First-principles data

1. Co2AgCu3 (P3m1), Ni substituting for Cu (next to 3 Ag and 9 Cu), 16.7% Ni: PBEsol+DMFT maximum long-time d-shell magnetic moment in the paramagnetic phase 0.966 μB, highest instantaneous on-site magnetic moment of the d electrons 1.671 μB
2. MnTiO4 (P21/c), neutral Ti-on-Mn antisite defect (TiMn), 36-atom simulation cell: PBEsol+DMFT maximum long-time d-shell magnetic moment in the paramagnetic phase 2.926 μB, highest instantaneous on-site magnetic moment of the d electrons 3.133 μB
3. SrMnRhGe2, (100) film, about 8 Å thick, with Ti for the outermost Mn: PBEsol+DMFT maximum long-time d-shell magnetic moment in the paramagnetic phase 3.127 μB, highest instantaneous on-site magnetic moment of the d electrons 3.363 μB
4. Al2Ir2Fe2MnTi (P-4m2): PBEsol+DMFT maximum long-time d-shell magnetic moment in the paramagnetic phase 3.003 μB, highest instantaneous on-site magnetic moment of the d electrons 3.278 μB
5. GaMnMoC (P63mc), B substitutional on C (BC), substitution level 1/8: PBEsol+DMFT maximum long-time d-shell magnetic moment in the paramagnetic phase 1.904 μB, highest instantaneous on-site magnetic moment of the d electrons 2.594 μB
6. Al3Fe2Ru (P4/mmm): PBEsol+DMFT maximum long-time d-shell magnetic moment in the paramagnetic phase 1.074 μB, highest instantaneous on-site magnetic moment of the d electrons 1.936 μB
7. Mn2TaB4 (Immm): PBEsol+DMFT maximum long-time d-shell magnetic moment in the paramagnetic phase 1.488 μB, highest instantaneous on-site magnetic moment of the d electrons 2.334 μB
8. Y3Co2 (P-3m1), (10-10) surface, 11.9 Å film: PBEsol+DMFT maximum long-time d-shell magnetic moment in the paramagnetic phase 0.153 μB, highest instantaneous on-site magnetic moment of the d electrons 1.437 μB, mass enhancement m*/m 1.192